First-principles data

Formula, System, Method, Remark, Mean travel of the anions relative to the cations [Å], Effective charge of an anion over its travel [e]
"Be,O-codoped wurtzite GaN with 4.17% of the cation sites occupied by Be and 4.17% of the anion sites by O", "no applied stress, one quasirandom Ga46Be2N46O2 supercell, single-domain homogeneous reversal by way of the h-BN-type structure", r²SCAN+rVV10, -, 1.274, -2.92
polar orthorhombic (Pca21) Hf0.5Zr0.5O2 with Ge on 6.25% of the cation sites, "(001) film at +2% biaxial strain, one quasi-random Hf15Zr15Ge2O64 cell, uniform polarization reversal through the tetragonal structure", r²SCAN+rVV10, the tetragonal structure is distorted, 0.418, -1.85
polar orthorhombic Hf0.5Zr0.5O2 (space group 29) with cation-site Al at 6.25% and compensating O vacancies on 1.56% of the O sublattice, "ε = -2% (biaxial), (001) film, Hf15Zr15Al2O63 SQS supercell, uniform P reversal, oxygen moving across the cation planes via a Pbcm structure", r²SCAN+rVV10, -, 0.737, -1.97
wurtzite Al0.75Sc0.25N with 8.33% Zn and 8.33% Si on the cation sublattice, "no applied stress, one quasirandom Al28Sc12Si4Zn4N48 supercell, single-domain homogeneous reversal by way of the h-BN-type structure", r²SCAN+rVV10, -, 1.092, -3.02
Hf0.5Zr0.5O2 in the polar orthorhombic Pca2_1 structure doped with Ge at 6.25% of cation sites and containing uncompensated O vacancies at 1.56% of O sites, "unstressed, one Hf15Zr15Ge2O63 SQS, uniform polarization inversion, SA-type oxygen displacement across the cation planes, Pbcm structure on the path", r²SCAN+rVV10, -, 0.750, -2.06
polar o-phase (Pca21) ZrO2 containing uncompensated O vacancies at a site concentration of 6.25%, "Zr32O60 cell at zero stress, coherent polarization reversal via the tetragonal structure", r²SCAN+rVV10, -, 0.656, -1.97
polar orthorhombic HfO2 (space group 29) with cation-site Mg at 3.12% and compensating O vacancies on 1.56% of the O sublattice, "(111)-oriented film at +2% epitaxial strain, biaxial, one Hf31MgO63 special quasirandom structure, uniform switching through the t-phase", r²SCAN+rVV10, the tetragonal structure is distorted, 0.500, -1.94
"Al0.75Sc0.25N (wurtzite), La content 8.33% of cation sites", "(0001) thin film, in-plane biaxial strain -1%, one Al32Sc12La4N48 quasirandom supercell, homogeneous ferroelectric switching along the path through the planar h-BN-like configuration", r²SCAN+rVV10, -, 1.163, -2.95
"polar orthorhombic (Pca2_1) ZrO2, Si on 6.25% of cation sites, dopants filling adjacent cation planes in turn, planes normal to the polar phase's c axis", "Zr30Si2O64 cell at zero stress, coherent polarization reversal via the tetragonal structure", r²SCAN+rVV10, -, 0.478, -1.97
polar orthorhombic ZrO2 (space group 29) with cation-site Ba at 3.12% and compensating O vacancies on 1.56% of the O sublattice, "(001)-oriented film at +3% epitaxial strain, biaxial, one Zr31BaO63 special quasirandom structure, uniform switching in which polar layers become spacers and vice versa", r²SCAN+rVV10, -, 0.430, -1.83
polar orthorhombic ZrO2 (space group 29) with cation-site Sc at 6.25% and compensating O vacancies on 1.56% of the O sublattice, "(001)-oriented film at -1% epitaxial strain, biaxial, one Zr30Sc2O63 special quasirandom structure, uniform switching in which polar layers become spacers and vice versa", r²SCAN+rVV10, -, 0.551, -2.01
"HfO2:Te (Pca2₁, Te on 3.12% of cation sites)", "zero stress, single Hf31TeO64 SQS cell, homogeneous polarization switching with polar and spacer layers interchanged", r²SCAN+rVV10, -, 0.564, -1.91
"cation–anion codoped Pca2₁ Hf0.5Zr0.5O2 (Gd on 3.12% of cation sites, F on 1.56% of anion sites)", "zero stress, single Zr16Hf15GdO63F SQS cell, homogeneous polarization switching with polar and spacer layers interchanged", r²SCAN+rVV10, -, 0.569, -1.94
polar orthorhombic (Pca21) ZrO2 with In on 6.25% of the cation sites and Nb on 6.25% of the cation sites, "unstressed, one Zr28In2Nb2O64 SQS, uniform polarization inversion, SA-type oxygen displacement across the cation planes, Pbcm structure on the path", r²SCAN+rVV10, -, 0.698, -2.02
polar orthorhombic HfO2 (space group 29) with cation-site Yb at 6.25% and compensating O vacancies on 1.56% of the O sublattice, "zero pressure, single Hf30Yb2O63 SQS realization, uniform (no nucleation or domain walls) switching through the tetragonal phase", r²SCAN+rVV10, the tetragonal structure is distorted, 0.540, -1.95
polar orthorhombic ZrO2 (space group 29) with cation-site Al at 6.25% and compensating O vacancies on 1.56% of the O sublattice, "ε = 0% (biaxial), (001) film, Zr30Al2O63 SQS supercell, uniform P reversal, oxygen moving across the cation planes via a Pbcm structure", r²SCAN+rVV10, -, 0.780, -2.01
polar orthorhombic Hf0.5Zr0.5O2 (space group 29) with cation-site Y at 6.25% and compensating O vacancies on 1.56% of the O sublattice, "(001)-oriented film at +2% epitaxial strain, biaxial, one Hf15Zr15Y2O63 special quasirandom structure, uniform switching in which polar layers become spacers and vice versa", r²SCAN+rVV10, -, 0.488, -1.87
polar orthorhombic (Pca21) ZrO2 with Ca on 3.12% of the cation sites and Mo on 3.12% of the cation sites, "stress-free, one quasi-random Zr30CaMoO64 cell, uniform polarization reversal with oxygen crossing the cation planes, through Pbcm", r²SCAN+rVV10, -, 0.707, -2.02
polar orthorhombic ZrO2 (space group 29) with cation-site Sr at 3.12% and compensating O vacancies on 1.56% of the O sublattice, "ε = -1% (biaxial), (111) film, Zr31SrO63 SQS supercell, uniform P reversal, oxygen moving across the cation planes via a Pbcm structure", r²SCAN+rVV10, -, 0.673, -2.01
polar orthorhombic (Pca21) Hf0.5Zr0.5O2 with La on 6.25% of the cation sites and compensating vacancies on 1.56% of the O sites, "(001) film at 0% biaxial strain, one quasi-random Hf15Zr15La2O63 cell, uniform polarization reversal with oxygen crossing the cation planes, through Pbcm", r²SCAN+rVV10, -, 0.699, -2.03
polar orthorhombic (Pca21) HfO2 with Er on 12.5% of the cation sites and compensating vacancies on 3.12% of the O sites, "stress-free, one quasi-random Hf28Er4O62 cell, uniform polarization reversal through the tetragonal structure", r²SCAN+rVV10, -, 0.416, -1.99
"HfO2:Ti (Pca2₁, Ti on 25% of cation sites)", "zero pressure, single Hf24Ti8O64 SQS realization, uniform (no nucleation or domain walls) switching through the tetragonal phase", r²SCAN+rVV10, "the tetragonal structure is no minimum here, so the path may pass by others", 0.543, -1.96
polar orthorhombic Hf0.5Zr0.5O2 (space group 29) with cation-site Er at 6.25% and compensating O vacancies on 1.56% of the O sublattice, "zero stress, single Hf15Zr15Er2O63 SQS cell, homogeneous polarization switching with polar and spacer layers interchanged", r²SCAN+rVV10, -, 0.536, -1.96
polar orthorhombic (Pca21) Hf0.5Zr0.5O2 with Mg on 6.25% of the cation sites and compensating vacancies on 3.12% of the O sites, "stress-free, one quasi-random Hf15Zr15Mg2O62 cell, uniform polarization reversal through the tetragonal structure", r²SCAN+rVV10, the tetragonal structure is distorted, 0.497, -1.97